- Hf7 Sc1 Zr2 [Cmmm]: r²SCAN N(EF) 0.87 per eV per atom